Simulation summary

According to rev-vdW-DF2, the reaction SiH3Cl* → SiH3* + Cl* on Si-terminated Mo3Si(110) precovered with 7.4 Br per nm² (1.35 nm² cell) (remark: the layer rearranges into a higher form than its reference, and a lower one may exist) has a TS Si···Cl distance (bond cleavage) of 2.98 Å, an imaginary frequency of the transition state (magnitude, rigid slab) of 92 cm-1, a net Bader charge of the adsorbate at the transition state of -0.50 e and a ZPE(TS) − ZPE(reactant state) of -0.02 eV.